Computed values

According to DFT-r2SCAN, Zn segregated at the Σ9 (221)[1-10] symmetric tilt grain boundary in fcc Rh (optimal segregation site, A = 0.87 nm² per solute atom) has a minimum Zn-Rh distance from the solute of 2.64 Å, a Bader charge of solute Zn of 0.48 e and a Voronoi cell volume of the Zn solute of 14.7 Å^3.